First-principles data

We ran r²SCAN + dilute-defect thermodynamics on Os<sub>2</sub>Al<sub>3</sub> intermetallic [I4/mmm, No. 139] (0.2 at% Os above stoichiometry) (remark: this method missed its lab check on diffusion in compounds; a lower path may exist; uses lower magnetic states in which it wasn't relaxed) and found that its in-plane (⟂ c) effective diffusion activation energy at 300 °C, Os vacancy mechanism, including formation and migration terms is 5.19 eV, its total effective activation energy for diffusion perpendicular to the c axis by vacancy pairs (divacancies) at 300 °C, formation plus migration is 5.39 eV and its Q<sub>eff</sub> (E<sub>f</sub> + E<sub>m</sub>) for diffusion via Os interstitials, ⊥ c, 300 °C is 6.57 eV. We ran ωB97M-V//ωB97X-D3(BJ) on the gas-phase ion-pair formation e⁻ + PhEt → C8H9⁺ (SMILES C[CH]c1ccccc1) + H⁻ + e⁻ (parent molecule: ethylbenzene) (remark: not checked against measurements) and found that its thermodynamic threshold (T = 0 K) is 9.67 eV. We ran r²SCAN+rVV10//rev-vdW-DF2 on atomic C adsorbed on Si-terminated C54-TiSi2(111) (remark: the same calculation in rev-vdW-DF2 missed its lab check; the surface itself rearranges) and found that its formation energy relative to CH<sub>4</sub>(g) and H<sub>2</sub>(g) is 1.76 eV. When an O atom (bonded to 1 In and 3 Zn; 3.81 Å from the defect) at an O vacancy holding one H (charge +1; as H on metal; the missing O was bonded to 1 In, 1 Ga and 1 Zn; nearest metals In at 1.8 Å, Zn at 2.5 Å, Ga at 2.6 Å, In at 3.2 Å and Zn at 3.4 Å) in amorphous In-Ga-Zn-O (In:Ga:Zn = 1:1:4) is calculated with r²SCAN (remark: not checked against measurements; a learned potential made the glass; without the cell's charged background, about 0.2 eV higher per unit of positive charge; with the core hole its sign may differ), the initial-state oxygen 1s core-electron binding energy minus its mean value in the film without defects is -0.20 eV and the O 1s binding energy shift without final-state effects, relative to the same atom in the absence of the defect is -0.04 eV. We ran RPBE//r²SCAN+rVV10 on the reaction O-Hf(NEtMe)3* + AcOH → O-Hf(NEtMe)2(OAc)* + HNEtMe (co-reactant's ligand exchange; following O-H* + Hf(NEtMe)4 → O-Hf(NEtMe)3* + HNEtMe; the grafted Hf is bonded to one O and one OH of the surface) on α-cristobalite SiO2(101) with 4.9 single silanols per nm² (1.63 nm² cell) (remark: not checked against measurements) and found that its adsorption energy before reaction (negative if bound) is -0.21 eV and its reaction energy from separated reactants to separated products, best site found is -1.38 eV. We ran r²SCAN+rVV10 on the reaction [C5H7O2]* + Hf(NMe2)4 → NMe2* + [C5H7O2]Hf(NMe2)3* (Hf(NMe2)4 = tetrakis(dimethylamido)hafnium) at a full inhibitor layer of acetylacetone (enol) (bound by Hacac → C5H7O2* + ½ H2; 3.3 per nm²) on clean (110) facet of Mo (cell footprint 1.54 nm²) (remark: not checked against measurements; a higher saddle may lie on the way; an unconfirmed saddle) and found that its ΔE‡ relative to the separated reactants is 2.18 eV and its reaction barrier from the adsorbed state is 2.94 eV. When an H atom (neighbours Ga at 1.69 Å (which has 4 O), Ga at 1.83 Å (4 O); nearest O at 2.31 and 2.35 Å) at interstitial H (charge -1; as H on metal; nearest metals Ga at 1.7 Å, Ga at 1.8 Å, Ga at 2.3 Å, Ga at 2.8 Å and In at 3.3 Å) in amorphous InGaO_x (In/Ga = 1/5) is calculated with r²SCAN (remark: such values missed their lab check, which had only other elements; a learned potential made the glass; usually not the lowest form at this charge), the ²H C_Q is -0.041 MHz and the quadrupolar asymmetry parameter η<sub>Q</sub> is 0.86. We ran r²SCAN on the γ-line for a rigid shift of 1/3[1-100] on the (0001) plane of Ti (titanium) [P6<sub>3</sub>/mmc, No. 194] (ε<sub>⊥</sub> = +3% (tension positive), energies as enthalpies at the resulting constant normal stress) (remark: not checked against measurements; this method probably overstates the magnetism; the true top may lie between two points) and found that its maximum restoring stress, relaxation along the plane normal only is 7.63 GPa. When Al adatom on free-standing 1L 1H-MoSe<sub>2</sub> with one top-face Se atom exchanged for O is calculated with RPBE on r²SCAN+rVV10 geometries (remark: the same calculation in r2SCAN+rVV10 missed its lab check), the depth of the deepest binding site below the free-atom energy (positive if bound) is 1.55 eV, the energy at the penetration transition state, referenced to the free atom is 1.36 eV, the energy at the most stable site relative to an adatom on the pristine sheet is -0.77 eV and the ΔE<sub>TS</sub> for passing through the sheet (ref. adatom on pristine sheet) is 2.14 eV. We ran r²SCAN on an O atom (neighbours Ga at 1.94 Å (which has 5 O), In at 2.08 Å (4 O), In at 2.19 Å (6 O); 3.5 Å from the defect) at an O vacancy (charge 0; the missing O was bonded to 2 In and 2 Ga; nearest metals Ga at 1.7 Å, In at 1.8 Å, In at 2.4 Å, Ga at 2.5 Å and In at 3.3 Å) in low-density amorphous InGaZnO<sub>4</sub> (5.53 g/cm³) (remark: not checked against measurements; a learned potential made the glass; with the core hole its sign may differ) and found that its initial-state oxygen 1s core-electron binding energy minus its mean value in the film without defects is -0.28 eV and its O 1s binding energy shift without final-state effects, relative to the same atom in the absence of the defect is -0.61 eV. We ran HSE06-D3(BJ)//r²SCAN+rVV10 on the reaction B2H6(g) → BH3* + BH3(g) (dissociative adsorption) at the two atoms of one dimer (bare Si and bare Si) on otherwise hydrogen-covered Si<sub>0.75</sub>Ge<sub>0.25</sub>(001)-(2×1) surface, epitaxially strained to the Si lattice parameter (−1.0%) (cell cross-section 2.36 nm² parallel to the surface) (remark: not checked against measurements; one random arrangement of the alloy) and found that its adsorption energy before reaction (negative if bound) is -0.37 eV and its ΔE<sub>rxn</sub> from the separated reactants to the separated products is -0.06 eV. When an O atom (bonded to 3 Ga; 3.11 Å from the defect) at an O vacancy holding one H (charge +1; as H on metal; the missing O was bonded to 3 Ga; nearest metals Ga at 1.7 Å, Ga at 2.0 Å, Ga at 2.0 Å, Ga at 2.9 Å and Ga at 3.1 Å) in amorphous-phase Ga<sub>2</sub>O<sub>3</sub> is calculated with r²SCAN (remark: such values missed their lab check; a learned potential made the glass), the C_Q(¹⁷O) is 5.92 MHz and the quadrupolar asymmetry parameter η<sub>Q</sub> is 0.39.